First-principles data

With r2SCAN, we obtain for AgZnGa (P3m1, trigonal) an atomic volume of 16.2 Å^3/atom.

Calculations on C$_{8}$H$_{16}$Cu$_{4}$I$_{4}$S$_{4}$ (P4/n, tetragonal) with r2SCAN+rVV10 yield an atomic volume of 13.9 Å^3/atom.